PBEsol run on Sn4AsSeS2 [P2/m], V_S^0 defect (site 1 of 2), 32-atom supercell finished: density of states within about 0.4 eV of the Fermi energy = 0.344 states/eV per atom
r2SCAN run on MAX-phase GaV2C, Sc_Ga defect, 1 out of 8 finished: density of states within about 0.4 eV of the Fermi energy = 0.592 states/eV per atom
PBEsol run on NiCo7Ru4 [P3m1] finished: density of states within about 0.4 eV of the Fermi energy = 1.161 states/eV per atom, degree of spin polarisation around EF = -17.11 %, maximum spin magnetic moment on a single atom = 1.726 Bohr magnetons
MS-PBEl run on Zn5PdMg2 [I4/mmm], V_Pd^0 defect, 32-atom supercell finished: density of states within about 0.4 eV of the Fermi energy = 0.310 states/eV per atom